Simulation summary

planar-constrained hexagonal h-GaN with 8.33% of the cations replaced by Sc, stress-free, one quasi-random Ga44Sc4N48 cell by HSE06 on r2SCAN+rVV10 geometries (remark: not checked against measurements) → relative energy with respect to the wurtzite phase 413.8 meV per formula unit